Calculated properties

r2SCAN run on orthorhombic MgGaF5 (space group P212121) finished: electron mass (along a) = 0.58 m_e, electron mass (along c) = 0.59 m_e, electron mass (along b) = 0.59 m_e
r2SCAN+U run on triclinic ZnMn2GaO6 (space group P1) finished: electron mass (at 13° from [10−1]) = 0.75 m_e, electron mass (at 11° from [1−11]) = 0.98 m_e, electron mass (at 13° from the normal to the ac plane) = 6.8 m_e